{"formula": "ordered Ga0.5Al1.5S3", "sg": "R-3", "xc": "SevenNet-l3i5 (machine-learned potential)", "Voigt–Reuss–Hill shear modulus [GPa]": 34.18, "aggregate Young's modulus Y (VRH) [GPa]": 88.23, "C11 [GPa]": 146.2, "C12 [GPa]": 54.75, "C13 [GPa]": 31.73, "C33 [GPa]": 113.9}